low-density amorphous structure of InGaZnO<sub>4</sub> at 5.53 grams per cubic centimetre, O atom (bonded to 2 Ga and 1 Zn at 1.83 to 1.97 Å), defect-free, quenched sample 4
functional: HSE06 on r2SCAN geometries
remark: such values missed their lab check; a learned potential made the glass
NQCC C_Q for ¹⁷O: -5.25 MHz